crystal & case & method & remark & result \\
\hline
a free-standing (10-10) film of 3 cation layers cut from wurtzite (P63mc) AlN & bare & r²SCAN+rVV10 & not checked against measurements; it may have no barrier to the lower form; only metastable & effective coordination number (ECoN) of cation layer 1, counted from the surface (average of the two surfaces) 3.4; effective coordination number (ECoN) of cation layer 2, counted from the surface (average of the two surfaces) 3.9 \\
sphalerite-structure AlN:Sc (50 at.% of cations) & stress-free, one quasi-random Al24Sc24N48 cell & r²SCAN+rVV10 & - & Al effective coordination number 4.0; mean interatomic distance from Al to its bonded neighbors 1.920 angstrom; Sc effective coordination number 4.0; mean interatomic distance from Sc to its bonded neighbors 2.081 angstrom; N effective coordination number 3.8; mean interatomic distance from N to its bonded neighbors 1.983 angstrom \\
otherwise clean InP(001)-2×4 with mixed dimers & reaction C2H5* + H* → C2H6(g) (recombinative desorption) at the two atoms of one dimer (In-C2H5 and P-H), 2.77 nm² cell & r²SCAN+rVV10 & this method missed its lab check on barriers; a higher saddle may lie on the way; the surface rearranged as it relaxed & activation energy barrier (E$_a$) 1.49 eV; energy barrier of the reverse surface reaction, from adsorbed products 1.80 eV \\
parallel bilayer GaSe at the midpoint of the sliding path from AbbA BccB to AbbA CaaC & sites lettered from the bottom, anions in capitals, in an applied vertical field D/ε0, positive upward, atoms held fixed & DFT (LDA) & not checked against measurements & energy relative to AbbA BccB stacking at 2 V/nm 14.17 meV per unit cell \\